Simulation summary

a free-standing (-111) film of 6 cation layers cut from monoclinic (P21/c) ZrO2, bare, doped with 1 La for Zr and 1 F for O per 44 Å² cell, dopants in the outermost cation layer by r2SCAN+rVV10 (remark: not checked against measurements) => solution energy (taking up hexagonal La2O3 and HF and giving off monoclinic ZrO2 and H2O) -2.371 eV per La, change on doping in the vacuum-level step (face near the dopants minus far face) -0.77 eV